hybrid DFT (HSE06) run on C6H4Cl2CuN2 (P2_1/c, No. 14) finished: computed bandgap = 3.0 eV
hybrid DFT (HSE06) run on MnSb4Se7 (Cm, No. 8) finished: computed bandgap = 0.9 eV